DFT results

r2SCAN predicts that the (10-10) surface of Hf6AuAs2 (P-62m) (6.4 Å film) has a density of electronic states g(E) within roughly 0.2 eV on either side of the Fermi level of 0.939 states/eV per atom. optB88-vdW gives a Ca2Pt2Pd2P3(100) slab (I-4m2) (8.2 Å thick) a work function Φ of 4.42 eV. EAM (force field) predicts that a Ti3Mo2Pt(110) slab (P4/mmm) (8.9 Å thick) has a surface energy per unit area of 1.72 J m⁻². r2SCAN+SOC gives neutral v_Rh (4-fold site) in La2Rh3AuGa4 (P-4m2) (supercell size: 30 atoms, reference: pure elements) (remark: doubtful: it includes the strain energy of another functional's geometry) an energy of formation of 1.07 eV. r2SCAN predicts that Pt9CuZn2 (P4/mmm) has a density of electronic states g(E) within roughly 0.4 eV on either side of the Fermi level of 0.733 states/eV per atom. r2SCAN predicts that an AgTlO2(11-20) slab (R-3m) (8.6 Å thick) has an ionization potential (IP) of 5.33 eV. rVV10 gives neutral v_Se (site 3 of 3) in PtNb2Se6 (C2/m) (periodic cell with 27 atoms) a density of electronic states g(E) within roughly 0.4 eV on either side of the Fermi level of 0.342 states/eV per atom. LDA predicts that an Y2SnC(11-20) slab (P6_3/mmc) (5.4 Å thick) has a work function Φ of 3.12 eV. PBEsol predicts that the (001) surface of Ca4IrZn (C2/c) (11.0 Å film) has a calculated energy band gap of 0.00 eV. BEEF-vdW predicts that a neutral N vacancy (site 1 of 3) in Ta4WC2N3 (P3m1) (40-atom cell, from the pure elements) (remark: doubtful: it includes the strain energy of another functional's geometry) has an energy of formation of 3.88 eV. r2SCAN predicts that Ga_Al (next to 6 Al, 3 Co, 4 Ir and 1 Pt) in Ir2Co2PtAl5 (P-1) (site fraction 1/15) has a substitutional energy of 1.00 eV. HSE06+D3(BJ) gives As3SeS2Cl3 (R3) a V/N of 22.1 Å3/atom. AM05 predicts that a V2ZnN(10-10) slab (P6_3/mmc) (7.4 Å thick) has a density of electronic states g(E) within roughly 0.2 eV on either side of the Fermi level of 0.827 states/eV per atom. HSE06 predicts that an ytterbium hexaboride(110) slab (Pm-3m) (8.7 Å thick) (remark: doubtful: it includes the strain energy of another functional's geometry) has a surface energy per unit area of 3.37 J m⁻². LDA gives CrAl3 (I4/mmm) a density of electronic states g(E) within roughly 0.4 eV on either side of the Fermi level of 0.513 states/eV per atom and a highest spin magnetic moment among all atomic sites of 1.644 μ_B. HSE06 predicts that a Ge9C(010) slab (Cm) (3.9 Å thick) (remark: doubtful: it includes the strain energy of another functional's geometry) has a surface energy per unit area of 0.81 J m⁻².